Calculated properties

formula & case & theory & remark & static permittivity perpendicular to c (at fixed strain) & static permittivity along c (at fixed strain) \\
\hline
wurtzite AlN alloyed with In and Lu at 4.17% and 4.17% of the cation sites, respectively & stress-free, one quasi-random Al44In2Lu2N48 cell & LDA & - & 8.44 & 10.06 \\
wurtzite GaN with Zn on 16.7% of the cation sites and Zr on 16.7% of the cation sites & stress-free, one quasi-random Ga32Zn8Zr8N48 cell & r²SCAN & not checked against measurements & 11.37 & 14.95 \\
wurtzite Al0.75Sc0.25N with O on 6.25% of the anion sites and compensating vacancies on 2.08% of the cation sites & (0001) film at -1% biaxial strain, one quasi-random Al35Sc12N45O3 cell & GGA-PBEsol & not checked against measurements & 9.27 & 11.89 \\
Y-doped wurtzite Al0.67Sc0.33N with Y on 8.33% of cation sites & (0001) film at +1% biaxial strain, one quasi-random Al28Sc16Y4N48 cell & r2SCAN+rVV10 & not checked against measurements & 10.20 & 14.85 \\
Sc-doped wurtzite AlN with Sc on 8.33% of cation sites & (0001) film at 0% biaxial strain, one quasi-random Al44Sc4N48 cell & r2SCAN+rVV10 & not checked against measurements & 8.18 & 9.98 \\
wurtzite AlN with La on 4.17% of the cation sites & stress-free, one quasi-random Al46La2N48 cell & r2SCAN+rVV10 & - & 8.63 & 10.32 \\
wurtzite AlN with Ca on 16.7% of the cation sites and Zr on 16.7% of the cation sites & stress-free, one quasi-random Al32Ca8Zr8N48 cell & GGA-PBEsol & - & 10.85 & 14.15 \\
hexagonal wurtzite AlN with a cation-site Mg fraction of 2.08% and an anion-site O fraction of 2.08% & stress-free, one quasi-random Al47MgN47O cell & r²SCAN & - & 7.75 & 9.20 \\